Computed values

| Compound | Space group | Theory | Volume per atom [Å^3/atom] |
|---|---|---|---|
| SnHgAg<sub>2</sub>Te<sub>2</sub>S<sub>2</sub> | C2 | r²SCAN+rVV10 | 28.2 |